Calculations on interstitial Mo in C in Fd-3m (in the lowest form on its migration path) with PBEsol (remark: the same calculation in r2SCAN missed its lab check) yield a lowest principal value of the force dipole tensor at defect charge q = 0 (positive when it dilates the crystal) of 37.7 eV, an intermediate principal elastic dipole component, charge 0 (sign convention: positive = expansive) of 54.1 eV and a largest principal value of the elastic dipole tensor in charge state 0 (positive for lattice expansion) of 96.3 eV.
Calculations on a complex of a silicon dopant on an indium site and a vacant indium site in ZB indium phosphide (lowest-energy structure taken separately for each charge) with r2SCAN yield a lowest principal value of the force dipole tensor at defect charge q = -1, Fermi level at the top of the valence band (positive when it dilates the crystal) of -18.5 eV, an elastic dipole tensor, middle principal component, q = -1, EF at VBM, positive if the defect expands the lattice of -14.1 eV and a largest elastic dipole eigenvalue at charge -1, Fermi energy at the valence-band maximum (positive if the lattice expands) of -11.4 eV.
Calculations on N on O's site next to Si on Al's site in theta-Al2O3 in C2/m (in its lowest form at each charge) with DD-r2SCAN (remark: the supercell may bias an open shell's anisotropy; not checked against measurements) yield a lowest principal value of the force dipole tensor at defect charge q = +1, Fermi level at the top of the valence band (positive when it dilates the crystal) of -4.3 eV, an elastic dipole tensor, middle principal component, q = +1, EF at VBM, positive if the defect expands the lattice of 2.3 eV and a largest elastic dipole eigenvalue at charge +1, Fermi energy at the valence-band maximum (positive if the lattice expands) of 2.7 eV.
Calculations on a complex of an aluminum dopant on a silicon site and a phosphorus dopant on a silicon site in 4H-silicon carbide in P63mc (lowest-energy structure taken separately for each charge) with r2SCAN (remark: not checked against measurements) yield a lowest principal value of the force dipole tensor at defect charge q = 0 (positive when it dilates the crystal) of 0.5 eV, an intermediate principal elastic dipole component, charge 0 (sign convention: positive = expansive) of 1.1 eV and a largest principal value of the elastic dipole tensor in charge state 0 (positive for lattice expansion) of 2.3 eV.
Calculations on a complex of an aluminum dopant on a silicon site and interstitial fluorine in alpha-quartz silica (lowest-energy structure taken separately for each charge) with DD-r2SCAN (remark: the pair may not be bound; not checked against measurements) yield a lowest principal value of the force dipole tensor at defect charge q = -2, Fermi level at the top of the valence band (positive when it dilates the crystal) of 5.5 eV, an elastic dipole tensor, middle principal component, q = -2, EF at VBM, positive if the defect expands the lattice of 7.7 eV and a largest elastic dipole eigenvalue at charge -2, Fermi energy at the valence-band maximum (positive if the lattice expands) of 12.7 eV.
With r2SCAN, we obtain for a gold dopant on a gallium site in cubic gallium arsenide (lowest-energy structure taken separately for each charge) a lowest principal value of the force dipole tensor at defect charge q = -1, Fermi level at the top of the valence band (positive when it dilates the crystal) of -1.6 eV, an elastic dipole tensor, middle principal component, q = -1, EF at VBM, positive if the defect expands the lattice of 3.7 eV and a largest elastic dipole eigenvalue at charge -1, Fermi energy at the valence-band maximum (positive if the lattice expands) of 3.7 eV.
With r2SCAN, we obtain for Ag on Zn's site next to interstitial Li in wurtzite ZnO in P63mc (in its lowest form at each charge) (remark: not checked against measurements) a lowest principal value of the force dipole tensor at defect charge q = 0 (positive when it dilates the crystal) of 9.9 eV, an intermediate principal elastic dipole component, charge 0 (sign convention: positive = expansive) of 11.0 eV and a largest principal value of the elastic dipole tensor in charge state 0 (positive for lattice expansion) of 11.9 eV.
With r2SCAN, we obtain for a complex of a fluorine dopant on an oxygen site and a zirconium dopant on an yttrium site in C-type yttria (lowest-energy structure taken separately for each charge) (remark: the supercell may bias an open shell's anisotropy; not checked against measurements) a lowest principal value of the force dipole tensor at defect charge q = -1, Fermi level at the top of the valence band (positive when it dilates the crystal) of 0.4 eV, an elastic dipole tensor, middle principal component, q = -1, EF at VBM, positive if the defect expands the lattice of 2.8 eV and a largest elastic dipole eigenvalue at charge -1, Fermi energy at the valence-band maximum (positive if the lattice expands) of 6.8 eV.
Calculations on a complex of a substitutional aluminum atom and a substitutional sulfur atom in diamond cubic silicon (lowest-energy structure taken separately for each charge) with r2SCAN yield a lowest principal value of the force dipole tensor at defect charge q = 0 (positive when it dilates the crystal) of -0.9 eV, an intermediate principal elastic dipole component, charge 0 (sign convention: positive = expansive) of 1.0 eV and a largest principal value of the elastic dipole tensor in charge state 0 (positive for lattice expansion) of 7.9 eV.
With r2SCAN, we obtain for an indium-vacancy complex in germanium-I (lowest-energy structure taken separately for each charge) a lowest principal value of the force dipole tensor at defect charge q = -2, Fermi level at the top of the valence band (positive when it dilates the crystal) of -18.2 eV, an elastic dipole tensor, middle principal component, q = -2, EF at VBM, positive if the defect expands the lattice of -3.2 eV and a largest elastic dipole eigenvalue at charge -2, Fermi energy at the valence-band maximum (positive if the lattice expands) of 2.0 eV.
Calculations on Sr on Hf's site next to a vacancy of O in monoclinic HfO2 in P21/c (in its lowest form at each charge) with DD-r2SCAN (remark: not checked against measurements) yield a lowest principal value of the force dipole tensor at defect charge q = 0 (positive when it dilates the crystal) of 8.2 eV, an intermediate principal elastic dipole component, charge 0 (sign convention: positive = expansive) of 10.9 eV and a largest principal value of the elastic dipole tensor in charge state 0 (positive for lattice expansion) of 16.9 eV.
Calculations on interstitial chlorine in cubic calcium fluoride (ground-state configuration along the migration path) with PBEsol (remark: not checked against measurements) yield a lowest principal value of the force dipole tensor at defect charge q = +1, Fermi level at the top of the valence band (positive when it dilates the crystal) of 8.2 eV, an elastic dipole tensor, middle principal component, q = +1, EF at VBM, positive if the defect expands the lattice of 16.6 eV and a largest elastic dipole eigenvalue at charge +1, Fermi energy at the valence-band maximum (positive if the lattice expands) of 19.0 eV.
Calculations on a niobium dopant on a germanium site in rutile germania (lowest-energy structure taken separately for each charge) with HSE06 (remark: the supercell may bias an open shell's anisotropy; not checked against measurements) yield a lowest principal value of the force dipole tensor at defect charge q = 0 (positive when it dilates the crystal) of 7.2 eV, an intermediate principal elastic dipole component, charge 0 (sign convention: positive = expansive) of 14.0 eV and a largest principal value of the elastic dipole tensor in charge state 0 (positive for lattice expansion) of 20.6 eV.
Calculations on a complex of a silver dopant on a zirconium site and a vacant zirconium site in rocksalt zirconium nitride in Fm-3m (ground-state configuration along the migration path) with RPBE (remark: a rival form or path lies close; not checked against measurements) yield a lowest eigenvalue of the elastic dipole tensor (positive for lattice expansion) of -4.6 eV, a middle principal value of the elastic dipole tensor Pij (positive = expands the crystal) of 1.1 eV and a maximum eigenvalue of the elastic dipole tensor Pij (positive = expansive) of 1.1 eV.
Calculations on a complex of an indium dopant on a gallium site and a vacant oxygen site in monoclinic gallium(III) oxide (lowest-energy structure taken separately for each charge) with DD-r2SCAN (remark: the pair may not be bound; not checked against measurements) yield a lowest principal value of the force dipole tensor at defect charge q = +2, Fermi level at the top of the valence band (positive when it dilates the crystal) of 9.8 eV, an elastic dipole tensor, middle principal component, q = +2, EF at VBM, positive if the defect expands the lattice of 16.7 eV and a largest elastic dipole eigenvalue at charge +2, Fermi energy at the valence-band maximum (positive if the lattice expands) of 19.9 eV.